Calculated properties

With r2SCAN+rVV10, we obtain for LiTl2AgTe4 [I-4] a ΔE(VB1–VB2) of 0.00 eV.